Crystal & Space group & System & Functional & Result & experiment \\
\hline
Ti2NbN3 & I4/mmm, #139 & (001) in-plane biaxial strain of +1.5% & r2SCAN & volume 10.2 A^3/atom & - \\
RhIrO4 & Cmmm, #65 & - & r2SCAN & volume 10.6 A^3/atom & - \\
GeSnZr2O6 & P4/mmm & at 4 GPa & LDA & calculated minimum vertical band gap 1.595 eV & - \\
Ga3AlN2Sb2 & Pmm2, #25 & - & PBE+D3(BJ) & density of electronic states g(E) within roughly 0.2 eV on either side of the Fermi level 0.317 states/eV per atom & - \\
hexagonal trirubidium antimonide & P6_3/mmc, #194 & (0001) in-plane biaxial strain of +1.2% & PBEsol & strain energy 1.134 meV/atom; ⟨σ∥⟩ (tension positive) 0.330 GPa & - \\
SbNbO4 & Cmmm & - & LDA & density ρ 5.940 g cm⁻³; average nearest-neighbor distance ⟨dNN⟩ 2.014 Å; unit-cell parameter a 6.966 Å; lattice parameter b 7.068 Å; c-axis lattice parameter 3.164 Å; average distance from the O site to its 3 nearest neighbors 2.114 Å & SbNbO4 (stibiocolumbite, Pna21): density 5.68 g/cm³ (calculated from unit cell, X-ray) \\
Sr2LaRuO6 & R-3, #148 & (11-20) in-plane biaxial strain of +3% & LDA (VWN) & net magnetization 0.30 μB/atom & - \\
CdCl2-type cobaltous chloride & R-3m, #166 & - & r2SCAN & maximum local spin moment 2.618 μB & ordered moment 3.1 μB (rhombohedral, for Co, neutron diffraction) \\